gaseous CrO2(OH)2⁻, doublet, anion of: dihydroxodioxochromium by ωB97X-D3(BJ) => zero point energy (ZPE) 0.907 eV, harmonic wavenumber of the lowest-frequency vibration 124 cm-1, highest harmonic vibrational frequency 3890 cm-1